DFT results

r2SCAN gives H_N in AlN (remark: the spin is unsure) a number of unpaired electrons in the +2 charge state of 0.0, a number of unpaired electrons in the 0 charge state of 0.0, a number of unpaired electrons in the -1 charge state of 1 and a m_loc(H), q = -1, PAW-sphere projection of 0.00 μB.
r2SCAN predicts that F bound to the Si vacancy in TiSi (#62) (remark: not checked against measurements) has a log10 of the vacancy concentration per host atom required to trap 50% of the F at 100 °C of -49.2, a log10 of the vacancy concentration per host atom required to trap 50% of the F at 400 °C of -27.6 and a log10 of the vacancy concentration per host atom required to trap 50% of the F at 800 °C of -17.6.
r2SCAN predicts that an O atom (bonded to 4 In; 3.11 Å from the defect) at an O vacancy (charge 0; the missing O was bonded to 3 In; nearest metals In at 1.3 Å, In at 1.9 Å, In at 2.5 Å, In at 3.6 Å and In at 3.6 Å) in a-In–Ga–Zn–O with cation ratio In:Ga:Zn = 10:1:1 (remark: such values missed their lab check; a learned potential made the glass; includes a lasting rearrangement of the glass) has a ¹⁷O QCC (C_Q) of 2.07 MHz and an electric-field-gradient (EFG) asymmetry η of 0.65.
harmonic transition-state theory on r2SCAN+rVV10//rev-vdW-DF2 predicts that the reaction SiH2CH3* → SiHCH3* + H* on Co/Si-terminated CoSi(100) (remark: the same calculation in rev-vdW-DF2 missed its lab check on barriers; the slab's lower magnetic state isn't used) has a log10(kf/s⁻¹) at 200 °C of 12.7, a log10(kf/s⁻¹) at 300 °C of 12.8, a log10(kf/s⁻¹) at 400 °C of 12.8 and a 300 °C reverse rate constant per site at unit coverages, log10(k/s⁻¹) of 11.6.
r2SCAN+rVV10//rev-vdW-DF2 predicts that CF₂O* → CF₂* + O* on Rh(211) (remark: not checked against measurements; the slab's lower magnetic state isn't used) has an energy change of the surface reaction, each species adsorbed on its own of -0.14 eV.
DD-PBE0 on HSE06 geometries gives Yᵢ in Si (charge 0, spin 3/2, about Td symmetry, nucleus: Si with 4 Si at 2.30 to 2.50 Å and 1 Y at 2.57 Å, 2.57 Å from the atom with the most spin, mean of 4 alike) (remark: the ground state is unsure; probably depends on the cell's size; the isotropic part lacks core polarization) a Si-29 contact hyperfine constant of -24.5 MHz and an axial component b of the ²⁹Si hyperfine tensor (A∥ = a + 2b) of -0.83 MHz.
ωB97X-D3(BJ) gives gaseous CdBr2⁻ (doublet, anion of: cadmium dibromide) a harmonic wave number ν̃ of vibration 1 of 3 in order of increasing energy of 49 1/cm, a harmonic wave number ν̃ of vibration 2 of 3 in order of increasing energy of 170 1/cm and a harmonic wave number ν̃ of vibration 3 of 3 in order of increasing energy of 192 1/cm.
r2SCAN + Boltzmann transport with electron-phonon scattering gives Heusler Cu₂TiAl (remark: this method missed its lab check on Hall coefficients for a constant mean free path) an ordinary Hall coefficient for ωcτ ≪ 1 at 295 K (RH < 0 for electrons) of -2.07 ×10⁻¹⁰ m³/C and a phonon-limited Hall mobility μH at 295 K of 13 cm²/(V s).
unimolecular rate theory on ωB97M(2)//PBE0-D3(BJ) gives gaseous CH3NH2 (10 Pa in 100 Pa of N2) (remark: the same calculation in ωB97M-V missed its lab check on main-group rates) an upper-limit log10 k_tot (k_tot in s⁻¹), single-step unimolecular dissociation, all channels, 100 °C of -33.7, an upper-limit log10 k_tot (k_tot in s⁻¹), single-step unimolecular dissociation, all channels, 200 °C of -23.5, an upper-limit log10 k_tot (k_tot in s⁻¹), single-step unimolecular dissociation, all channels, 300 °C of -16.8 and an upper-limit log10 k_tot (k_tot in s⁻¹), single-step unimolecular dissociation, all channels, 400 °C of -12.2.
r2SCAN+rVV10 gives one CO molecule in non-crystalline SiO₂ (at one cell's bottleneck, in a ring of 9 Si and 9 O atoms, centred 2.56 Å from the nearest atom of the undisturbed glass, closest contact C to O 2.74 Å, at the transition state) (remark: a learned potential made the glass) a harmonic wavenumber ν̃ of the highest-frequency guest mode in a rigid glass matrix of 2180 1/cm, a harmonic vibrational frequency of the guest's 2nd highest mode with the glass atoms frozen of 200 1/cm, an ω_harm of the guest (3rd highest mode, fixed host) of 190 1/cm, an ω_harm of the guest (4th highest mode, fixed host) of 110 1/cm and an ω_harm of the guest (5th highest mode, fixed host) of 70 1/cm.
r2SCAN+rVV10 gives the reaction Si-O + H2O → Si-OH + H-O of one molecule with one Si-O bond in amorphous Y2Si2O7 (at one 1.62 Å bond picked for a low transition state, with the attacked Si bonded to 4 O, and the leaving O to 1 Si and 2 Y at angles of 94° and 126° to the bond, before the molecule comes) (remark: a learned potential made the glass) an attacked-Si Bader charge of 3.22 e and a leaving O Bader charge of -1.57 e.
harmonic transition-state theory on RPBE//rev-vdW-DF2 predicts that CH₂OH* → CHOH* + H* on Ru(101̄5) has a log10(kf/s⁻¹) at 200 °C of 10.6, a log10(kf/s⁻¹) at 300 °C of 11.1, a log10(kf/s⁻¹) at 400 °C of 11.5 and a 300 °C reverse rate constant per site at unit coverages, log10(k/s⁻¹) of 8.0.